Simulation summary

crystal & symmetry & case & theory & result \\
\hline
In2AgCu & P-6m2 & - & DFT (PBEsol) & C13 64.55 GPa; C33 153.3 GPa; C44 24.77 GPa; direction-averaged Drude plasma frequency 7.963 eV; in-plane Drude plasma frequency 8.137 eV; Drude plasma frequency for light polarized along c 7.605 eV \\
MnFe6Co & P4/mmm & - & DFT (PBE) & C13 154.7 GPa; C33 280.5 GPa; C44 129.2 GPa; maximum local spin moment 2.347 Bohr magnetons; Poisson's ratio (Hill) 0.290; aggregate compressional wave velocity V_P 6.259 km/s \\
Ru3Rh & P-6m2 & - & DFT (PBEsol) & C13 186.7 GPa; C33 656.9 GPa; C44 159.8 GPa; Poisson's ratio (Hill) 0.264; aggregate compressional wave velocity V_P 6.848 km/s; polycrystalline transverse sound velocity 3.878 km/s \\
GaAlPSb & R3m & - & DFT (PBE) & C13 28.26 GPa; C33 124.8 GPa; C44 31.00 GPa \\
CaAl2HfO6 & P4/mmm & - & DFT (PBE) & C13 109.8 GPa; C33 357.1 GPa; C44 135.0 GPa; Poisson's ratio (Hill) 0.227; aggregate compressional wave velocity V_P 7.780 km/s; polycrystalline transverse sound velocity 4.624 km/s \\
In4Se3S & P3m1 & - & PBE+D3(BJ) & C13 13.71 GPa; C33 36.96 GPa; C44 11.17 GPa \\
MgZnGe2O6 & R3 & cell parameters taken from MgZnSn2O6 & DFT (PBEsol) & C13 -21.56 GPa; C33 8.37 GPa; C44 27.13 GPa; Poisson's ratio (Hill) 0.075; aggregate compressional wave velocity V_P 3.738 km/s; polycrystalline transverse sound velocity 2.533 km/s \\
CsTlTiBr6 & P3m1 & - & DFT (PBEsol) & C13 2.11 GPa; C33 13.07 GPa; C44 1.27 GPa; Poisson's ratio (Hill) 0.345 \\
titanium disulphide & P-3m1 & - & PBE+D3(BJ) & C13 11.92 GPa; C33 59.46 GPa; C44 21.01 GPa; Poisson's ratio (Hill) 0.193 \\
Cs2NaI3 & P-3m1 & - & DFT (PBE) & C13 8.44 GPa; C33 18.44 GPa; C44 7.60 GPa \\
ordered In0.5Ga0.5S & R3m & - & PBE+D3(BJ) & C13 12.28 GPa; C33 38.06 GPa; C44 10.37 GPa \\
NaLaTe2 & R-3m & - & DFT (PBEsol) & C13 19.20 GPa; C33 35.85 GPa; C44 16.11 GPa; Poisson's ratio (Hill) 0.266; aggregate compressional wave velocity V_P 3.125 km/s; polycrystalline transverse sound velocity 1.765 km/s \\
CdSnS2 & R3m & - & DFT-LDA & C13 21.94 GPa; C33 38.67 GPa; C44 11.12 GPa; Poisson's ratio (Hill) 0.333 \\
Mg2Cd2Se3Te & P3m1 & - & DFT-LDA & C13 36.50 GPa; C33 75.90 GPa; C44 12.24 GPa \\
trimagnesium diphosphide & P-3m1 & - & PBE+D3 & C13 31.54 GPa; C33 110.1 GPa; C44 33.03 GPa; Poisson's ratio (Hill) 0.294; aggregate compressional wave velocity V_P 6.756 km/s; polycrystalline transverse sound velocity 3.648 km/s \\
LaSc2S4Br & P4/mmm & - & DFT (PBEsol) & C13 36.50 GPa; C33 74.99 GPa; C44 6.70 GPa; Poisson's ratio (Hill) 0.377; aggregate compressional wave velocity V_P 4.946 km/s; polycrystalline transverse sound velocity 2.199 km/s \\